{"formula": "BaLa2SnO6(0 0 1)", "sg": "P21/c, #14", "case": "4.4 Å thick film", "xc": "r2SCAN", "E_vac − E_VBM [eV]": 3.51}
{"formula": "Ga2GeS(1 1 0)", "sg": "I-42d, #122", "case": "11.9 Å thick film", "xc": "HSE06", "E_vac − E_VBM [eV]": 5.28}